First-principles data

α-AlF3(01-12) with one extra AlF3 formula unit, reaction Al(THF)* + 3 F* → AlF3(THF)(g) at the added Al atom (originally bonded to 5 F), 1.92 nm^2 surface supercell | RPBE//r2SCAN+rVV10 (remark: not checked against measurements; a state may be metastable) | energy required for desorption of the etch product: 0.85 eV